Crystal & Symmetry & Functional & Remark & Result \\
\hline
AlInBN3 & P3m1, no. 156 & PET-OMat-S (machine-learned potential) & - & volume 11 Å³ per atom \\
Ru3PrB2 & P6/mmm, no. 191 & LAK & - & calculated band gap 0.0 eV \\
MoSnNa2O6 & R-3, no. 148 & PBEsol & - & formation energy -1.9 eV per atom \\
SnHf2O6 & Immm, no. 71 & r2SCAN & doubtful: it includes the strain energy of another functional's geometry & formation energy -3.1 eV per atom \\